DFT results

compound, system, theory, remark, energy with respect to AbA BcA stacking [meV per unit cell], vertical distance between the nearest atomic planes of adjacent layers [angstrom]
bilayer of PtSSe (S-Pt-Se from the bottom) on H-MoTe2 midway between AbA BcA and AbA CaB stacking, "sites labeled bottom to top, uppercase for anions and lowercase for cations, strained to the same lattice parameter", rev-vdW-DF2, not checked against measurements; sensitive to the choice of valence shells, 40.74, 3.174